{"formula": "gaseous ScCl2(OEt)", "xc": "PBE0-D3(BJ)", "molecular dipole moment [D]": 3.56, "highest occupied molecular orbital (HOMO) energy [eV]": -8.49, "calculated HOMO-LUMO separation [eV]": 6.03, "E_ZPE [kJ mol⁻¹]": 190.3, "standard absolute molar entropy, 298 K [J/(mol K)]": 415, "harmonic wavenumber of the strongest infrared band [cm⁻¹]": 1204}
{"formula": "isolated neutral C–Tl atom pair", "case": "b = 0 trajectory on the lowest electronic state found, as a function of relative translational energy", "xc": "scalar-relativistic PBE0", "remark": "not checked against measurements", "r_min at 300 eV [Å]": 0.671, "r_min at 1000 eV [Å]": 0.4609, "r_min at 3000 eV [Å]": 0.3051}
{"formula": "low quartz (SiO2)", "case": "Ga-N pair (Ga_Si–N_O), charge -1, spin 1/2, about C1 symmetry, nucleus: O with 2 Si at 1.60 to 1.63 Å, 2.81 Å from the atom with the most spin", "xc": "DFT-HSE06", "¹⁷O isotropic hyperfine coupling constant [MHz]": 1.41, "A_dip(¹⁷O) (A∥ = A_iso + 2A_dip) [MHz]": -1.16, "eQV_zz/h at the ¹⁷O nucleus [MHz]": -5.33, "η": 0.12, "spin-up minus spin-down electron count in the atom's Voronoi cell [electrons]": 0.005, "p contribution to the site's PAW-sphere spin magnetisation [electrons]": 0.004}
{"formula": "ZrO2:Ce (Pca2₁, Ce on 9.38% of cation sites)", "case": "stress-free, one Zr29Ce3O64 SQS, homogeneous ferroelectric reversal along the tetragonal-mediated path", "xc": "DFT-PBEsol", "remark": "not checked against measurements", "ferroelectric switching barrier [meV per formula unit]": 25.4, "E_reversed − E_initial (dopants fixed in place) [meV per formula unit]": 2.7, "P_s along c (ΔP/2) [μC/cm²]": 49.7}
{"formula": "anatase modification of TiO2", "case": "coherently strained (112) film, biaxial ε_∥ = -2%, C2/c symmetry", "xc": "DFT-PBEsol", "remark": "not checked against measurements", "strain energy relative to the unstrained cell [meV per formula unit]": 19.3, "mean biaxial stress (negative if compressive) [GPa]": -4.6}
{"formula": "tetragonal PbTiO3(001) thin film (space group P4mm) with platinum (001) top and bottom electrodes shorted together", "case": "17 cation planes thick, ending in TiO2, fcc Pt strained to fit the film, abrupt single-domain model, with Hf in place of all the outermost cations at its top interface, polarized toward the top interface, planes counted from the interface that the polarization points away from", "xc": "r2SCAN+rVV10", "remark": "not checked against measurements", "DOS at the Fermi level in cation layer 1 [per eV per cation]": 0.038, "DOS at the Fermi level in cation layer 2 [per eV per cation]": 0.0031, "DOS at the Fermi level in cation layer 3 [per eV per cation]": 0.00070, "DOS at the Fermi level in cation layer 4 [per eV per cation]": 6e-05, "DOS at the Fermi level in cation layer 5 [per eV per cation]": 1.8e-05, "DOS at the Fermi level in cation layer 6 [per eV per cation]": 3.7e-06}
{"formula": "W", "sg": "#223", "case": "H at an interstitial site, other low-energy H position, CN = 4 (W), 1.75 Å to the nearest regular W lattice site", "xc": "DFT-r2SCAN", "remark": "rough, from a coarse k-mesh", "relaxation volume ΔV_rel [Å3]": 2.6}
{"formula": "H-precovered GaN(0001), reaction site excepted", "case": "reaction OH* + H* → H2O(g) (recombinative desorption) at two neighbouring top atoms (Ga-OH and Ga-H), H on 3 of every 4 surface atoms, 1.05 nm² slab cell", "xc": "transition-state theory on RPBE//r2SCAN+rVV10", "remark": "r2SCAN+rVV10 missed its lab check on barriers; the products lie above the transition state", "log k (base 10, s⁻¹), 700 °C": 5.2, "log k (base 10, s⁻¹), 900 °C": 6.5, "log k (base 10, s⁻¹), 1100 °C": 7.4}
{"formula": "gas-phase DI channel e⁻ + AlH2F → 2e⁻ + AlHF⁺ + H", "xc": "CCSD(T)//ωB97X-D3(BJ)", "remark": "not checked against measurements", "E_th (thermochemical, 0 K) [eV]": 11.31}
{"formula": "the Σ37 (610)[001] symmetric tilt grain boundary in bcc Mo", "xc": "DFT-PBEsol", "remark": "the same calculation in r2SCAN missed its lab check", "grain-boundary energy, γ_GB [J m⁻²]": 1.849}
{"formula": "amorphous CaMgSi2O6", "case": "reaction Mg-O + H2O → Mg-OH + H-O of one molecule with one Mg-O bond, at one 2.1 Å bond picked for a low transition state, with the attacked Mg bonded to 4 O, and the leaving O to 1 Si, 1 Mg and 2 Ca at angles of 92°, 97° and 110° to the bond", "xc": "r2SCAN+rVV10", "remark": "this method missed its lab check on reaction energies; a learned potential made the glass; other bonds change too; the search is unsure in glasses with a metal; the molecule falls apart with next to no barrier; includes a lasting rearrangement of the glass", "ΔG of reaction at 25 °C, 1 bar per gas [eV]": -0.07, "ΔG of reaction at 400 °C, 1 bar per gas [eV]": 0.58, "ΔG of reaction at 900 °C, 1 bar per gas [eV]": 1.41}
{"formula": "clean Ru(0001) surface", "case": "reaction [C5H9O2]* + Ru(EtCp)2 → EtCp* + [C5H9O2]Ru(EtCp)* (Ru(EtCp)2 = bis(ethylcyclopentadienyl)ruthenium) at a full inhibitor layer of pivalic acid (bound by tBuCOOH → C5H9O2* + ½ H2; 3.8 per nm²), 1.57 nm² supercell, gas pressure 10 Pa", "xc": "transition-state theory on optB88-vdW//r2SCAN+rVV10", "remark": "not checked against measurements; from a constrained structure, not a true saddle; with estimated vibrations", "log10 k_fwd (k_fwd in s⁻¹, adsorbed reactant) at 250 °C": -39.7}
{"formula": "reaction 2 RuCp2(g) + 3 SiH4(g) → Ru2Si3(s) + 2 CpH(g) + 5 C2H4(g)", "xc": "optB88-vdW//rev-vdW-DF2", "remark": "this method missed its lab check, putting depositions too far uphill", "reaction energy from total electronic energies [eV]": -3.54, "Gibbs free energy change at 200 °C for gaseous reactants and products each at 1 bar [eV]": -4.84, "Gibbs free energy change at 300 °C for gaseous reactants and products each at 1 bar [eV]": -5.25, "Gibbs free energy change at 400 °C for gaseous reactants and products each at 1 bar [eV]": -5.64}
{"formula": "InP", "case": "interstitial P, ground-state configuration in each charge state", "xc": "DFT-r2SCAN", "donor level (+/0) above E_v [eV]": 0.74, "linear pressure coefficient of ε(+1/0) − E_VBM [meV/GPa]": 4, "pressure coefficient of E_C − ε(+1/0) [meV/GPa]": 81}
{"formula": "Σ5 (110)/(7-10)[001] asymmetric tilt grain boundary in diamond-cubic Si", "xc": "DFT-r2SCAN", "shortest Si-Si distance [Å]": 2.31}
{"formula": "amorphous InGaZnO4 of low density (5.53 g/cm³)", "case": "In atom (bonded to 5 O at 2.01 to 2.35 Å), defect-free, quenched sample 2", "xc": "r2SCAN with semicore states", "remark": "such values missed their lab check, which had only other elements; a learned potential made the glass", "indium-115 quadrupolar coupling C_Q [MHz]": -393}
{"formula": "monoclinic HfO2(-111) fluorinated to 18.3 F atoms/nm²", "case": "C atom (bonded to O and 2 C; one of 2 alike) of intact adsorbed acetylacetone (enol), θ = 0.76 nm⁻²", "xc": "r2SCAN+rVV10", "remark": "the surface is metastable, as it has a lower form; a bond of the surface opens", "bond distance R(C–O) [Å]": 1.29, "C-C bond length (min) [Å]": 1.39, "max. C-C bond distance [Å]": 1.49, "vertical offset Δz from the highest non-H atom of the pre-adsorption surface [Å]": 1.9}
{"formula": "the reaction Rh(acac)2* → Rh(acac)* + acac* on Al/Rh-terminated RhAl(110)", "case": "acac: acetylacetonate", "xc": "harmonic transition-state theory on optB88-vdW//rev-vdW-DF2", "remark": "the same calculation in rev-vdW-DF2 missed its lab check on barriers; the barrier may be far too high, as the path may not begin at the reactant's lowest pose", "log₁₀ of the forward rate constant k_f (s⁻¹) at 200 °C": 6.4, "log₁₀ of the forward rate constant k_f (s⁻¹) at 300 °C": 7.9, "log₁₀ of the forward rate constant k_f (s⁻¹) at 400 °C": 9.0, "log₁₀(k_−1/s⁻¹), reverse step, per site with θ = 1 for each reacting adsorbate, T = 300 °C": 2.2}
{"formula": "Si2N2O", "sg": "Cmc21", "case": "N on O's site, charge +1, spin 1, about Cs symmetry, nucleus: N with 2 Si at 1.77 Å, part of the defect and with the most spin", "xc": "r2SCAN on HSE06 geometries", "remark": "HSE06, which gave the structure, may spread the hole too far", "C_Q(¹⁴N) [MHz]": -3.31, "spin-up minus spin-down electron count in the atom's Voronoi cell [electrons]": 1.411}
{"formula": "a-In–Ga–Zn–O with cation ratio In:Ga:Zn = 2:1:1", "case": "In atom (with a share of the trapped electrons; neighbours O at 2.08, 2.11, 2.21 and 2.27 Å; nearest metal In at 3.03 Å; 2.26 Å from the defect) at an O vacancy holding one H (charge -1; as H on metal; the missing O was bonded to 2 In and 1 Ga; nearest metals In at 1.9 Å, Ga at 2.1 Å, In at 2.3 Å, Zn at 2.7 Å and Zn at 3.2 Å)", "xc": "DFT-r2SCAN", "remark": "not checked against measurements; a learned potential made the glass; it may ionize in a larger cell; metals trap two of the electrons, and in HSE06 such forms are almost never as stable as charge +1; without the cell's charged background, about 0.2 eV higher per unit of positive charge; with the core hole its sign may differ", "ΔE_B(In 1s, initial state) with respect to the pristine-film In average [eV]": 0.02, "change in the atom's initial-state In 1s binding energy on introducing the defect [eV]": -0.10}
{"formula": "second TS of HF-promoted hydrolytic Si–O bond scission in aqueous Si(OH)2F-OSi(OH)3 (a molecular model of SiO2)", "case": "3 further explicit waters, etchant at 1 mol/L, associative path; at this point: Si-O breaks and 3 H transfers", "xc": "ωB97M-V/SMD//B3LYP-D4", "Wiberg bond index of the Si–O bond to the leaving group": 0.39, "IAO charge on the central Si atom [e]": 1.93, "IAO atomic charge on the departing O atom [e]": -0.91}
{"formula": "Ga2O3 in the amorphous phase", "case": "O atom (bonded to 3 Ga; 3.91 Å from the defect) at an O vacancy (charge 0; the missing O was bonded to 3 Ga; nearest metals Ga at 1.3 Å, Ga at 1.7 Å, Ga at 2.4 Å, Ga at 3.3 Å and Ga at 3.7 Å)", "xc": "HSE06 on r2SCAN geometries", "remark": "such values missed their lab check; a learned potential made the glass", "NQCC C_Q for ¹⁷O [MHz]": 7.25}
{"formula": "monoclinic As2Se3", "sg": "P21/c", "case": "O on Se's site, on the 4e site with 2 As neighbours at a mean 2.41 Å", "xc": "DFT-HSE06", "remark": "a lower state may be missing", "stable dopant charge state q (the only one) [e]": 0.00}
{"formula": "diamond-cubic Ge", "sg": "Fd-3m", "case": "Pb on Ge's site, with the pure elements as reservoirs", "xc": "rev-vdW-DF2 with HSE06 band edges", "remark": "an unsure finite-size correction; not checked against measurements", "formation energy for E_F in the middle of the band gap [eV]": 1.22, "stable charge state q at midgap E_F [e]": 0.00}